1. β-gallium sesquioxide [C2/m], Rh(Ga) defect, Ga sublattice position coordinated by 6 O atoms, mean separation 2.00 Å, total spin magnetization 1 μB (charge state +1), 0 μB (charge state 0): DD-r2SCAN (remark: such values missed their lab check) PL band width W(0 K) for electron capture by the +1 state 0.54 eV
2. a-In–Ga–Zn–O with cation ratio In:Ga:Zn = 3:1:2, O atom (bonded to 3 In and 1 Zn; 3.51 Å from the defect) at an O vacancy (charge 0; the missing O was bonded to 2 In, 1 Ga and 1 Zn; nearest metals In at 1.7 Å, Ga at 1.8 Å, In at 2.7 Å, Zn at 2.7 Å and Ga at 3.6 Å): r2SCAN (remark: such values missed their lab check; a learned potential made the glass) nuclear quadrupole coupling constant C_Q of ¹⁷O -2.30 MHz, quadrupole asymmetry parameter η 0.47
3. SiCl2F* ⟶ SiClF* + Cl* on the Si-terminated ZrSi2(021) surface (c < a < b): optB88-vdW//rev-vdW-DF2 (remark: not checked against measurements) energy of reaction with all species adsorbed separately -0.56 eV
4. bare Cu(111), band of the symmetric Cu-C stretch of C bonded to three Cu and O (mixed with the motion of the slab's own bonds; skeletal bend at Cu bonded to C and 9 Cu; one mode per cell) at the reacting site after the step Mo(CO)6 → Mo(CO)5* + CO*, 0.9 nm² cell: PBEsol (remark: such values missed their lab check in r2SCAN+rVV10; the product may have lower forms) ω_harm 343 cm^-1
5. In-doped layered hexagonal GaN (8.33% of cation sites, layers held flat), epitaxial constraint: wurtzite-phase (0001), biaxial strain -3%, single quasirandom configuration, Ga44In4N48: r2SCAN (remark: not checked against measurements) total energy relative to the wurtzite-structure film 659.4 meV per formula unit
6. a-In–Ga–Zn–O with cation ratio In:Ga:Zn = 3:2:1, In atom (bonded to 6 O at 2.07 to 2.62 Å), sample 3, generated by quenching, no defect introduced: r2SCAN with semicore states (remark: such values missed their lab check, which had only other elements; a learned potential made the glass) ¹¹⁵In NMR quadrupolar coupling parameter C_Q 225 MHz
7. gaseous Y(SiCl3)Cl2: ωB97X-D3(BJ) (remark: a species has a lower isomer) μ 1.10 D
8. gaseous InC12H27O3 in the saturated vapor over solid In2(OtBu)6, molecular crystal, space group P-1, 1 formula unit per primitive cell, an ordered model of a disordered crystal: rev-vdW-DF2 (remark: this method missed its lab check on differences between like compounds; melting and decomposition are ignored; this method overstates metal-organics' vapor pressures, on average over tenfold; a very soft mode may overstate the entropy and pressure; this functional's sublimation energies depend on the pseudopotentials) mol. frac. at temp. where VP is 1 Torr 1.9e-05
9. beta-Si3N4 (0001) (clean surface), surface N atom (bonded to H and 2 Si; 0.3 Å below the adsorbate-free surface's top heavy atom) beside reacted HfCp(NMe2)3 (split into C11H22HfN3 (on N and Si) and H (on N)), adsorption density 0.67 nm⁻²: PBEsol ΔSCF on r2SCAN+rVV10 geometries (remark: its lab check passed, but had no case like this; the surface is metastable, as it has a lower form; other products may be lower) N 1s binding energy (referenced to the vacuum level of the adsorbate-free surface, calibrated to one measured line) 404.45 eV, N 1s chemical shift referenced to the substrate's own N 1s line 1.64 eV
10. pristine monoclinic HfO2(001), surface Hf atom (bonded to 6 O, and to O of the adsorbate; 1.2 Å below the adsorbate-free surface's top heavy atom) beside adsorbed atomic O, adsorption density 0.95 nm⁻²: HSE06 ΔSCF on r2SCAN+rVV10 geometries (remark: its lab check passed, but had no case like this; the surface is metastable, as it has a lower form; less sure for a transition metal in a compound) Hf 4f7/2 chemical shift referenced to the substrate's own Hf 4f7/2 line -0.02 eV
11. bulk BAs (F-43m) in which Sn substitutes for 3.12% of the B (N_Sn = 1.1×10²¹ cm⁻³), regularly spaced neutral dopants, constrained to the pristine r2SCAN cell, no SO coupling: TASK on r2SCAN geometries (remark: not checked against measurements) root-mean-square matrix element for electron scattering by dopants, multiplied by the cell volume, at wavevector transfer 0.66 Å⁻¹ and 0.01 eV from the band edge 4 eV Å³
12. hydroxyl-covered (0001) face of alpha-Al2O3 bearing 15.3 bridged OH groups per square nanometre, C atom (bonded to 3 C; 3.0 Å above the adsorbate-free surface's top heavy atom) of intact adsorbed Mg(EtCp)2, adsorption density 0.73 nm⁻²: PBEsol ΔSCF on r2SCAN+rVV10 geometries (remark: its lab check passed, but had no case like this; partly dissociated, with a bond stretched by over 18%) C 1s binding energy (referenced to the vacuum level of the adsorbate-free surface, calibrated to one measured line) 287.15 eV
13. alpha-gallium mononitride, (Ca(Ga)–Be(i)) defect complex, charge +1, C1 but nearly Cs symmetry, local vibrational mode: the 8th highest of 9 found about its light atoms, in a phonon gap: r2SCAN (remark: further local modes may be missing) mode KE fraction on one Ga (2.31 Å from defect Be) 0.04, angle between the c axis and the displacement of the defect Be atom 40 deg
14. α-cristobalite SiO2(101) surface with 4.9 single silanol groups per nm², C atom (in C10H28GeO2SbSi2; bonded to 2 H, O and C; one of 2 alike) of the adsorbed product of the step O-Ge(OEt)3* + Sb(SiMe3)3 → O-Ge(OEt)2(Sb(SiMe3)2)* + SiMe3(OEt) (earlier: Ge(OEt)4 binds at O-H and loses OEt as EtOH), adsorption density 0.61 nm⁻²: r2SCAN on r2SCAN+rVV10 geometries (remark: the product may have lower forms) ground-state Bader charge of C 0.49 e, CLS_max − CLS_min for C 1s over like atoms (initial state) 0.12 eV
15. reaction (Cp)* → cyclo[CCHCHCHCH]* + H* on Si-terminated NiSi2(111) precovered with 7.8 O per nm², slab area 1.15 × 10⁻¹⁴ cm² per cell: RPBE//rev-vdW-DF2 (remark: the layer has a lower arrangement that the search missed; the surface itself rearranges; counts from the reactant's rearranged layer; the search may have missed a lower arrangement of the layer; may include a further rebuilding of the surface) change in apparent activation energy relative to the clean surface, both measured from the gas phase 0.46 eV
16. interstitial C near the interface of SiO2 on 4H-SiC(11-20), 2.5 Å into the amorphous SiO2 from interface 2, bonded to 2 O + 1 Si at charge +2, bonded to 2 O + 1 Si at charge -2: HSE06 (remark: one site in one model; includes a wider rearrangement of the stack; its rebonding leaves an atom further out short of a bond; this method missed its lab check) trap energy ET − EV for the -1/-2 transition, with respect to the a-SiO2 valence band 5.28 eV, (-1/-2) charge transition level below the CBM of amorphous SiO2 2.19 eV